Computed values

At the r2SCAN+rVV10 on rescaled PBEsol geometries level, the gold impurity atom on the (111) facet of Ni (space group Fm3̄m, #225) (unreconstructed (557) slab with close-packed, square-faceted steps and 12.0 Å terraces, Au embedded in the outermost layer on central terrace Ni sites at 7.3 Å intervals parallel to the step) shows an atomic magnetic moment of gold of 0.0 Bohr magnetons.